HSE06 hybrid DFT run on Si substituting for Zn, with H added, near the a-Al2O3/a-InGaZn4O7 interface, 2.6 Å from interface 1 on the amorphous InGaZn4O7 side (remark: one site in one model; includes a wider rearrangement of the stack; not checked against measurements) finished: binding energy (positive if bound) relative to interstitial H 6.9 Å into the amorphous InGaZn4O7 (Fermi level at the VBM of amorphous InGaZn4O7) = -0.71 eV, binding energy (positive if bound) relative to interstitial H 6.9 Å into the amorphous InGaZn4O7 (Fermi level at mid-gap of amorphous InGaZn4O7) = -0.71 eV